Task: estimate the HSE06-D3(BJ)//r²SCAN+rVV10 result for the reaction AlMe3 → AlMe2* + Me* (dissociative adsorption) on bare anatase TiO2(101) (calculated in a cell of 1.16 square nanometers).
Answer: computed initial band gap Eg of the thin slab with its surface states 4.04 eV, highest occupied level of the slab relative to the vacuum level before the reaction -8.58 eV, lowest unoccupied eigenvalue of the slab prior to the step (E_vac = 0) -4.54 eV, computed thin-slab band gap including surface states at the transition state 2.95 eV and computed final-state thin-slab band gap (products adsorbed, surface states included) 2.85 eV

Task: estimate the HSE06 ΔSCF result for a Si atom (bonded to 4 N at 1.65 to 1.80 Å; 2.8 Å from the defect's centre; 3.4 Å into the amorphous Si3N4 from the interface) at interstitial O (charge -2; 3.2 Å into the amorphous Si3N4 from the interface) in a stack of SiO2-covered Si3N4 (remark: atoms' shifts narrowly missed their lab check; one small model of the interface; not converged with the cell's size; the frozen core made Si's shifts 12% too large in test molecules).
Answer: Si 2p XPS peak shift toward higher binding energy from the average position inside the amorphous Si3N4 before the defect is introduced -1.41 eV

Task: estimate the optB88-vdW on rev-vdW-DF2 geometries result for an ordered monolayer of the amine C6H7N (R-NH2 → RNH2*, R = phenyl) on bare wurtzite ZnO(10-10) (2.39 molecules per nm², 2 per cell) (remark: not checked against measurements).
Answer: reaction energy per molecule relative to the uncoated surface and gas-phase molecules (negative = favorable) -1.88 eV

Q: What does DFT (r2SCAN) give for Pd on Mg's site in MgZn3Se4 in P-43m (an ordered alloy) (remark: this charge state isn't settled)?
A: The Bader charge of the Pd atom in charge state +1 is 0.36 e.

Q: What does rev-vdW-DF2 give for an ordered monolayer of the phosphonic acid C11H25O4P (R-PO(OH)2 → RPO3H* + H*, R = 11-hydroxyundecyl, H* on a surface anion) on bare AlN(10-10) (2.59 molecules per nm², 2 per cell) (remark: not checked against measurements; protons moved, so the layer isn't quite the equation's product)?
A: The reaction energy per molecule relative to the uncoated surface and gas-phase molecules (negative = favorable) is -7.34 eV and the grafting energy per unit area from the vapour onto the ungrafted surface (negative = favourable) is -19.0 eV/nm².

Task: estimate the DD-PBE0 on HSE06 geometries result for a N_O-Si_Hf pair in hafnon (HfSiO4) (charge state 0, total spin 1/2, point group approx. Cs).
Answer: spin population summed over all Hf atoms -0.01 electrons, spin population summed over all N atoms 0.90 electrons, spin population summed over all O atoms 0.11 electrons and spin population summed over all Si atoms 0.00 electrons

Task: estimate the r²SCAN with HSE06 band edges + a hydrogenic model with r²SCAN's band mass result for Na_i in luzonite AlGa3As4 in P-43m (alloy with ordered site occupancies) (remark: a lower state may be missing).
Answer: ε(0/+1) − Ev 1.66 eV and Ec − ε(0/+1) 0.01 eV

Task: estimate the DFT (r2SCAN) result for Ga on As's site near the interface of pseudomorphic In0.5Ga0.5As on InP(001) (3.8 Å into the In0.5Ga0.5As from interface 1, at a site bonded to 2 Ga + 2 In) (remark: one site in one model; shallow levels aren't counted).
Answer: lowest-energy charge state over the entire In0.5Ga0.5As bandgap 0.00 e